Calculations on TiNiCu in Pnma, #62 with r2SCAN yield a reflectivity at 450 nm of 57 %, a reflectivity at 550 nm of 52 %, a reflectivity at 633 nm of 50 % and a reflectivity at 650 nm of 50 %. With r2SCAN, we obtain for Ni2Ir in Immm, #71 a distance between the nearest nickel and iridium atoms of 2.54 angstrom. With r2SCAN+U, we obtain for MgNi4O5(O2)2 in P2/c an absolute difference between majority- and minority-spin VBM energies of 0.92 eV and an E_CBM(opposite spin) − E_CBM of 0.46 eV. With r2SCAN+U, we obtain for BiCu2O3 in C2/m, #12 a number of 6s electrons per bismuth atom in filled states of 1.8, a centroid of the occupied Bi 6s PDOS (EF = 0) of -9.39 eV, a number of 6p electrons per bismuth atom in filled states of 1.4, a centroid of the occupied Bi 6p PDOS (EF = 0) of -4.74 eV, a number of 3d electrons per copper atom in filled states of 9.5 and a centroid of the occupied Cu 3d PDOS (EF = 0) of -3.60 eV. Calculations on Li4IrTcO6 in C2, #5 with r2SCAN yield a magnetization M of 0.17 μB/atom. With r2SCAN, we obtain for Zr4MoAu3 in P4/mmm a principal EFG component Vzz at the Mo site of 10.5 ×10²¹ V/m², a molybdenum electric field gradient (EFG) asymmetry parameter of 0.00, a Mo quadrupolar coupling constant CQ (absolute value) of 5.58 MHz and a highest Mo NQR frequency of 1.68 MHz. With r2SCAN, we obtain for LaAcCrN4 in P2_1/m, #11 an energy separation between the two highest valence bands of 0.00 eV. Calculations on MgMoB4 in Immm, #71 with r2SCAN yield an average atomic basin volume of magnesium from Bader analysis of 4.5 Å^3, an average atomic basin volume of molybdenum from Bader analysis of 12.7 Å^3 and an average atomic basin volume of boron from Bader analysis of 8.9 Å^3. Calculations on WFe2Be in Fm-3m with r2SCAN yield an imaginary part of the interband dielectric function at 3 eV of 27 and an imaginary part of the interband dielectric function at 5 eV of 9.7. With r2SCAN, we obtain for Sc2Mn3Ge in Ama2, #40 a smallest manganese–manganese separation d_min of 2.50 angstrom, a distance between the nearest manganese and germanium atoms of 2.59 angstrom and a distance between the nearest scandium and germanium atoms of 2.94 angstrom. With r2SCAN+rVV10, we obtain for CsSrGaSe3 in Cmcm, #63 a distance between the nearest gallium and selenium atoms of 2.36 angstrom, a distance between the nearest strontium and selenium atoms of 3.05 angstrom and a distance between the nearest cesium and selenium atoms of 3.66 angstrom. Calculations on BiZnO2F in P4mm, #99 with r2SCAN yield an average atomic basin volume of bismuth from Bader analysis of 21.1 Å^3, an average atomic basin volume of zinc from Bader analysis of 10.0 Å^3, an average atomic basin volume of oxygen from Bader analysis of 13.2 Å^3 and an average atomic basin volume of fluorine from Bader analysis of 14.9 Å^3. Calculations on KAgPuBr6 in P-31c with r2SCAN+rVV10 yield an electron effective mass in the ab plane of 16 m_0. Calculations on Na4CaSi2Se6 in C2, #5 with r2SCAN yield a principal EFG component Vzz at the Ca site of 0.77 ×10²¹ V/m², a calcium electric field gradient (EFG) asymmetry parameter of 0.67, a Ca quadrupolar coupling constant CQ (absolute value) of 0.757 MHz, a highest Ca NQR frequency of 0.154 MHz, a principal EFG component Vzz at the Si site of -3.16 ×10²¹ V/m² and a silicon electric field gradient (EFG) asymmetry parameter of 0.14. Calculations on HfZr2FeCu2Al3 in Amm2, #38 with r2SCAN yield a number of 3d electrons per copper atom in filled states of 9.6, a centroid of the occupied Cu 3d PDOS (EF = 0) of -3.60 eV, a number of 3p electrons per aluminum atom in filled states of 2.5 and a centroid of the occupied Al 3p PDOS (EF = 0) of -2.94 eV. With HSE06, we obtain for Sc12Ir3Br16 in P-1 a calculated Eg of 0.21 eV. Calculations on YMnAl2 in Cmcm, #63 with r2SCAN yield a N(EF) of 0.52 per eV per atom. With r2SCAN+rVV10, we obtain for Rb2MgSnS4 in I-4, #82 an average electron effective mass of 0.47 m_0. Calculations on Sr2RuO5 in Pnma, #62 with r2SCAN yield a magnetization M of 0.00 μB/atom. With r2SCAN shifted to the HSE06 gap, we obtain for Bi2Ge3O9 in P6_3/m, #176 a n(E ⊥ c) at 589 nm of 1.95 and a refractive index n in the crystallographic c direction at λ = 589 nm of 1.92. Calculations on Rh2TaIn in I4/mmm, #139 with r2SCAN yield a bulk modulus K of 222 GPa. Calculations on CsRbPdBr4 in Pmmm with r2SCAN+rVV10 shifted to the HSE06 gap yield an index of refraction along a at a wavelength of 589 nm of 1.65, a nb(589 nm) of 1.94 and a refractive index n in the crystallographic c direction at λ = 589 nm of 1.92. With HSE06, we obtain for Li2PbGeSe4 in I-42m, #121 a calculated smallest direct band-gap energy Eg,dir of 2.50 eV, a calculated energy gap including spin-orbit interaction of 1.51 eV and a calculated spin-orbit-corrected direct band-gap energy of 1.60 eV. With r2SCAN, we obtain for Ta3Rh7 in C2/m, #12 a mean Bader charge on tantalum atoms of 1.51 e and a mean Bader charge on rhodium atoms of -0.65 e. Calculations on GaMoO4 in I4_1md, #109 with r2SCAN+U yield a Mo quadrupolar coupling constant CQ (absolute value) of 3.09 MHz and a highest Mo NQR frequency of 0.909 MHz. Calculations on CeMnAsO in P4/nmm, #129 with r2SCAN yield an average electron effective mass of 4.00 m_0. Calculations on Cu2ZnSiTe2S2 in Fmm2, #42 with r2SCAN yield an energy separation between the two highest valence bands of 0.74 eV. With r2SCAN, we obtain for BaIn2 in Imma an absorption cross section per particle volume (C_abs/V) for a small sphere immersed in water, 400 to 700 nm of 12 μm²/μm³ and an absorption cross section per particle volume (C_abs/V) for a small sphere immersed in water, 700 to 1350 nm of 3.5 μm²/μm³. Calculations on ZrTe3 (zirconium tritelluride) in Cmcm, #63 with r2SCAN+rVV10 yield a mean Bader charge on zirconium atoms of 1.71 e and a mean Bader charge on tellurium atoms of -0.57 e. Calculations on Ta3AlB8 in P6/mmm, #191 with r2SCAN (remark: metallic, and in good metals electrons carry most of the heat) yield an electronic contribution to the thermal conductivity at 300 K (Wiedemann–Franz law) of 47 W/mK, a B/G ratio of 1.60, a longitudinal sound velocity vL of 6.94 km/s, a transverse wave speed cT of 4.05 km/s, an average sound speed v_avg of 4.49 km/s, a Debye temperature of 643 K and a minimum lattice thermal conductivity κ_min of 1.9 W/mK. Calculations on K3Sm2AcTe6 in C2/m, #12 with HSE06 (remark: 4f levels left out) yield a calculated Eg of 2.10 eV. Calculations on ErCoO3 in Pnma with r2SCAN+U yield an energy separation between the two highest valence bands of 0.00 eV.